First-principles data

hybrid DFT (HSE06) gives HfTaNb7 in Cm a formation energy of 0.0 eV per atom. r2SCAN+D3(BJ) predicts that ZrMo3S6Te2 in P3m1 has a formation energy of -0.9 eV per atom. DFT (LDA) predicts that HfSi2C3 in Pmm2 (remark: doubtful: it includes the strain energy of another functional's geometry) has a formation energy of 0.0 eV per atom. MACE-MPA-0 (machine-learned potential) gives Mg4Al3GaAs4O4 in P1 a formation energy of -1.4 eV per atom. WC predicts that Hf2N2Te in Immm (remark: doubtful: it includes the strain energy of another functional's geometry) has a formation energy of -1.5 eV per atom. hybrid DFT (HSE06) predicts that intermetallic MoCo2 in Cmcm (remark: doubtful: a missing or small moment may come from starting with too little spin, or none) has a formation energy of 0.6 eV per atom. DFT-PBEsol predicts that the titanium palladium silicide TiPdSi in P-6m2 has a formation energy of -0.8 eV per atom. PET-OMat-S (machine-learned potential) predicts that intermetallic BeOsSn in I4mm has a formation energy of 0.0 eV per atom. hybrid DFT (HSE06) predicts that intermetallic La5YAu4Li2 in I4mm has a formation energy of -0.5 eV per atom. hybrid DFT (HSE06) predicts that L13 Pt3Cu (remark: doubtful: it includes the strain energy of another functional's geometry) has a formation energy of -0.2 eV per atom. hybrid DFT (HSE06) predicts that intermetallic LaCuGa6 in P4/mmm has a formation energy of -0.4 eV per atom. hybrid DFT (HSE06) gives the lithium silver selenide LiAgSe in F-43m a formation energy of -0.8 eV per atom.